Calculated properties

CH3C5H5* → CH3C5H4* + H* on Ir(100), MeCpH: 1-methylcyclopentadiene / rev-vdW-DF2 (remark: not checked against measurements) / reaction energy (each species adsorbed separately) -0.72 eV
Si₂H₆* dissociation to 2 SiH₃* on Rh(111) pre-covered with 11.9 F atoms/nm², lateral cell area: 1.01 nm² / RPBE//rev-vdW-DF2 (remark: not checked against measurements; an adsorbed state may be short-lived; it may split as it lands) / reaction energy (each species adsorbed separately) 0.33 eV